Computed values

2H-MoS$_2$ [P6$_3$/mmc], defect pair of N substituting for S and Cl substituting for S (NS–ClS), 2H phase, experimental lattice constants, charge state 0, C_3v symmetry | HSE06 hybrid DFT | average distance between the defect N atom and 3 neighboring Mo atoms: 1.984 Å